Computed values

Calculations on Sc4Bi2O (space group I4/mmm, #139) with r2SCAN yield a calculated electronic band gap Eg with SOC included of 0.00 eV.

Calculations on BeGeN2 (space group Pna2_1, #33) with r2SCAN yield a mh* (∥ b) of 0.80 m0, a hole eff. mass (a direction) of 1.8 m0 and a hole effective mass along the c axis of 1.9 m0.

With r2SCAN, we obtain for Mg3PdCu2 (space group P-3m1, #164) a reflectance at 450 nm of 71 %, a reflectance at 550 nm of 72 %, a reflectance at 633 nm of 72 % and a reflectance at 650 nm of 73 %.

Calculations on LaZn2GeN (space group Cmcm, #63) with r2SCAN yield an elastic modulus c11 of 199 GPa, an elastic modulus c12 of 47.3 GPa, an elastic modulus c13 of 81.1 GPa, an elastic modulus c22 of 179 GPa, an elastic modulus c23 of 67.5 GPa and an elastic modulus c33 of 148 GPa.

With r2SCAN+rVV10, we obtain for BaAgTaS4 (space group P2_1/m, #11) a mean Bader atomic volume of silver of 20.5 Å3, a mean Bader atomic volume of barium of 27.1 Å3, a mean Bader atomic volume of tantalum of 13.7 Å3 and a mean Bader atomic volume of sulfur of 29.5 Å3.

Calculations on NbCo5Ga4 (space group P4/mmm, #123) with r2SCAN yield a N_4d(EF) of Nb in states/(eV·Nb atom) of 0.52, a N_3d(EF) of Co in states/(eV·Co atom) of 0.39, a N_4s(EF) of Ga in states/(eV·Ga atom) of 0.010 and a N_4p(EF) of Ga in states/(eV·Ga atom) of 0.11.

Calculations on MgNiAl2 (space group Pnma, #62) with r2SCAN yield a resistivity × MFP, worst axis of 40.2 ×10⁻¹⁶ Ω m².

Calculations on Y3Si2 (space group P4/mbm) with r2SCAN yield a Curie temperature of 51 K, a mean-field ordering temperature of 67 K, a Weiss constant θ of 65 K and a bandwidth of spin-wave excitations of 259 meV.

Calculations on Heusler Cu2ZrAl (space group Fm-3m, #225) with r2SCAN yield an absorptive part of the interband relative permittivity at 0.5 eV of 0.44, an absorptive part of the interband relative permittivity at 0.75 eV of 3.3, an absorptive part of the interband relative permittivity at 1 eV of 8.3, an absorptive part of the interband relative permittivity at 1.25 eV of 14, an absorptive part of the interband relative permittivity at 1.5 eV of 18 and an absorptive part of the interband relative permittivity at 2 eV of 16.

Calculations on gallium(II) sulfide (space group P-6m2, #187) with r2SCAN+rVV10 yield a mean Bader atomic volume of gallium of 15.5 Å3 and a mean Bader atomic volume of sulfur of 27.5 Å3.

With r2SCAN, we obtain for EuPd2Ge (space group Pnma) a plasma frequency ωp of 2.40 eV, a root-mean-square Fermi velocity of 2.21 ×10⁵ m/s, a resistivity–mean free path product (ρλ) of 20.9 ×10⁻¹⁶ Ω m², a lowest plasma frequency ωp of 2.02 eV, a largest intraband plasma frequency of 2.90 eV and a ρλ product along the best axis of 15.2 ×10⁻¹⁶ Ω m².

With HSE06, we obtain for Ba2GaO3F (space group P4/nmm, #129) a calculated bandgap energy of 3.82 eV.